Simulation summary

MoPdZn2 [P4/mmm], in the NbPdZn2 lattice by rVV10 (remark: doubtful: it relaxed to a cell whose proportions differ from the given one's by over 8%) -> density of states N(E) averaged over approximately E_F ± 0.2 eV 0.562 states/eV per atom, mean Fermi velocity ⟨v_F⟩ 4.711 10⁵ m/s
TiTa4 [R-3m], -2.4% equibiaxial strain in (0001) by DFT-PBEsol -> density of states N(E) averaged over approximately E_F ± 0.2 eV 1.554 states/eV per atom, E_strain 19.36 meV per atom, average of the two in-plane principal stresses (tension taken as positive) -7.059 GPa
LaAgSi [I4_1md], in the LaZnSi lattice by TASK -> density of states N(E) averaged over approximately E_F ± 0.2 eV 0.503 states/eV per atom
RuCuAl2 [Fm-3m] by WC -> density of states N(E) averaged over approximately E_F ± 0.2 eV 0.406 states/eV per atom, mean Fermi velocity ⟨v_F⟩ 6.857 10⁵ m/s
HfSi [Cmcm] by rev-vdW-DF2 -> density of states N(E) averaged over approximately E_F ± 0.2 eV 0.259 states/eV per atom, mean Fermi velocity ⟨v_F⟩ 5.282 10⁵ m/s
Ga4NP2Sb [P3m1], under uniaxial strain of -2% in the [1-100] direction by TM -> density of states N(E) averaged over approximately E_F ± 0.2 eV 0.126 states/eV per atom
ZrNi2Si2 [I4/mmm], pressure: 2.5 GPa by DFT (LDA) -> density of states N(E) averaged over approximately E_F ± 0.2 eV 0.563 states/eV per atom
VNb2CN2 [I4/mmm], in the TiNb2CN2 lattice by DFT (LDA) -> density of states N(E) averaged over approximately E_F ± 0.2 eV 0.553 states/eV per atom